{"formula": "InGa3TeSe3", "sg": "P3m1, no. 156", "xc": "r2SCAN+D3(BJ)-ATM", "mean electron mass [electron masses]": 0.14}
{"formula": "GaB2N2P", "sg": "P3m1, no. 156", "case": "at the lattice parameters of AlB2N2P", "xc": "r2SCAN meta-GGA", "mean electron mass [electron masses]": 0.41}
{"formula": "In2ClI", "sg": "Amm2", "xc": "DFT-LDA", "mean electron mass [electron masses]": 0.25}
{"formula": "CdZnW2O8", "sg": "P2, no. 3", "case": "+0.8% uniaxial strain parallel to [001]", "xc": "DFT (PBE)", "remark": "doubtful", "mean electron mass [electron masses]": 1.87}
{"formula": "CdSr3F8", "sg": "C2/m, no. 12", "xc": "PW91", "mean electron mass [electron masses]": 0.66}
{"formula": "MgPdO2", "sg": "Pmna", "xc": "DFT (PBE)", "mean electron mass [electron masses]": 0.45}
{"formula": "Hf2ZrTiO8", "sg": "Cm, no. 8", "case": "+3% uniaxial strain parallel to [001]", "xc": "DFT (PBE)", "mean electron mass [electron masses]": 1.03}
{"formula": "Ge3Si3N8", "sg": "P-6, no. 174", "xc": "mBJ", "mean electron mass [electron masses]": 0.38}
{"formula": "HfZr3O8", "sg": "P-4m2", "xc": "rev-vdW-DF2", "mean electron mass [electron masses]": 0.87}
{"formula": "WO3", "sg": "P-421m", "experiment": "WO3 (P21/c): electron mass = 0.9 m_e (298 K, approximate value)", "xc": "DFT (PBE)", "remark": "doubtful", "mean electron mass [electron masses]": 0.35}
{"formula": "Mg2GeSiN4", "sg": "P21", "case": "+1% biaxial strain in the (010) plane, other dimensions held", "xc": "DFT (PBEsol)", "mean electron mass [electron masses]": 0.30}
{"formula": "CsI", "sg": "Fm-3m", "case": "+1.5% biaxial strain in the (001) plane", "experiment": "unstrained CsI (CsCl type, Pm-3m): electron mass = 0.96 m_e (polaron mass)", "xc": "r2SCAN meta-GGA", "mean electron mass [electron masses]": 0.37}
{"formula": "HfGe2Si3N8", "sg": "Cm, no. 8", "case": "+2.4% uniaxial strain parallel to [001]", "xc": "DFT (PBEsol)", "mean electron mass [electron masses]": 0.34}
{"formula": "InAlO3", "sg": "Cc, no. 9", "case": "ε = +3% along [010], all other strain components zero", "xc": "PBE+D3", "mean electron mass [electron masses]": 0.37}
{"formula": "GaScNAs", "sg": "P3m1, no. 156", "xc": "DFT (PBEsol)", "mean electron mass [electron masses]": 0.65}
{"formula": "CaTiO3", "sg": "Pm-3m", "case": "on the lattice of CaSnO3", "xc": "WC", "mean electron mass [electron masses]": 0.61}
{"formula": "InGa2AlO6", "sg": "R3, no. 146", "xc": "r2SCAN+D4", "mean electron mass [electron masses]": 0.27}
{"formula": "PbSrHfTiO6", "sg": "Pmm2", "xc": "LDA+U", "remark": "doubtful", "mean electron mass [electron masses]": 0.76}
{"formula": "Pb3ZrTi2O9", "sg": "Pmm2, no. 25", "case": "(100) plane strained biaxially by +3%", "xc": "DFT-LDA", "remark": "doubtful", "mean electron mass [electron masses]": 1.12}
{"formula": "InGaAl2O6", "sg": "R3, no. 146", "case": "(0001) plane strained biaxially by +1.6%", "xc": "r2SCAN meta-GGA", "mean electron mass [electron masses]": 0.29}
{"formula": "Li4AgCl5", "sg": "Immm", "xc": "PW91", "mean electron mass [electron masses]": 0.56}
{"formula": "Sn3S5Se", "sg": "P3m1, no. 156", "xc": "r2SCAN+rVV10", "mean electron mass [electron masses]": 0.41}
{"formula": "SiGe", "sg": "P3m1, no. 156", "case": "at a pressure of 4 GPa", "xc": "DFT-LDA", "mean electron mass [electron masses]": 0.33}
{"formula": "CdI2", "case": "ultrathin sheet, ε_biax = +2% in plane", "xc": "GLLB-SC", "mean electron mass [electron masses]": 0.51}
{"formula": "Pb2ZrTiO6", "sg": "Pmm2, no. 25", "case": "+1% biaxial strain parallel to (001), zero out-of-plane strain", "xc": "r2SCAN meta-GGA", "remark": "doubtful", "mean electron mass [electron masses]": 1.19}
{"formula": "LaScB2Se6", "sg": "R-3, no. 148", "case": "at the lattice parameters of LaScB2S6", "xc": "DFT (PBEsol)", "mean electron mass [electron masses]": 0.71}
{"formula": "Sc3BiO6", "sg": "R-3, no. 148", "case": "R3 chemical order, 12% hetero-pairs", "xc": "DFT (PBE)", "mean electron mass [electron masses]": 1.50}
{"formula": "BN", "sg": "Fmm2, no. 42", "case": "-1.2% uniaxial strain parallel to [100]", "xc": "r2SCAN+rVV10", "mean electron mass [electron masses]": 0.45}
{"formula": "InScO3", "sg": "R32, no. 155", "xc": "DFT (PBE)", "mean electron mass [electron masses]": 0.35}
{"formula": "W2MoO9", "sg": "Cmmm, no. 65", "case": "-4.5% biaxial strain parallel to (010), zero out-of-plane strain", "xc": "DFT (PBEsol)", "remark": "doubtful", "mean electron mass [electron masses]": 0.22}
{"formula": "AlB7N8", "sg": "P-6m2, no. 187", "xc": "optB88-vdW", "mean electron mass [electron masses]": 0.69}
{"formula": "Rb2AgInCl6 double perovskite", "xc": "r2SCAN meta-GGA", "mean electron mass [electron masses]": 0.30}